Ga2AlSb2P (Imm2) / r2SCAN+D4 / mean electron mass 0.26 m_e
C14H4S12 (P-1), (010)-plane biaxial strain: +1.2% / rVV10 / mean electron mass 2.53 m_e
Ga2Si4O11 (P-1), on the lattice of Al2Si4O11 / r2SCAN+D3(BJ) / mean electron mass 0.50 m_e
Ca4BaTe3Se2 (Cm), biaxially strained by +2.4% in the (010) plane, cell otherwise fixed / HSE (remark: doubtful) / mean electron mass 0.39 m_e
ZrSnO3 (P4mm), +1% strain applied along the [110] axis / rSCAN / mean electron mass 0.34 m_e
CdHfO3 (R-3), on the lattice of ZnHfO3 / r²SCAN / mean electron mass 0.49 m_e
CsK2TlCl4 (P2/m) / DFT-LDA / mean electron mass 0.64 m_e
MgHg3S2Se2 (Fmm2) / r²SCAN / mean electron mass 0.07 m_e
C4Cl3CoO4Si (R3) / rVV10 / mean electron mass 3.52 m_e
Ga4Al3Sb3As4 (Imm2) / TM / mean electron mass 0.07 m_e
InP, strained +4.5% in shear between [001] and [110] / TASK / mean electron mass 0.11 m_e; vs measured: unstrained InP (F-43m): electron mass 0.077 m_e (at Γ)
SnKAs (P63mc), (10-10)-plane biaxial strain: -2% / r²SCAN / mean electron mass 0.11 m_e
C22H12S2 (P21) / rVV10 / mean electron mass 1.61 m_e
TaLi7O6 (R3), (10-10)-plane biaxial strain: +0.5% / r²SCAN (remark: doubtful) / mean electron mass 2.65 m_e
HgZn2CdS4 (I-4), same cell size and shape as CdZn2HgSe4 / GGA-PBEsol / mean electron mass 0.08 m_e
AlInCu2O4 (P2/m), external pressure of 3 GPa / DFT-LDA / mean electron mass 0.58 m_e
CS2 (P42/mnm) / rVV10 / mean electron mass 1.02 m_e
SrSiO3 (Pm-3m), biaxially strained by -1.5% in the (001) plane, cell otherwise fixed / TASK / mean electron mass 0.38 m_e
Sc2Se3 (Fddd), +1.5% strain applied along the [001] axis / GGA-PBEsol (remark: doubtful) / mean electron mass 0.37 m_e
spinel Ga2ZnO4 (Fd-3m), -0.8% strain applied along the [001] axis / GGA-PBEsol / mean electron mass 0.24 m_e
AgK2Cs3Sb2 (R-3m), (10-10)-plane biaxial strain: -1.2% / HSE / mean electron mass 0.19 m_e
As2S2Se (R3m), (0001)-plane biaxial strain: +0.5% / PBEsol+D3 / mean electron mass 0.18 m_e
AuNa3Te2 (I4132), +3.6% strain applied along the [111] axis / r²SCAN / mean electron mass 0.27 m_e
tetragonal LaVO4 (I41/amd) / r²SCAN / mean electron mass 1.24 m_e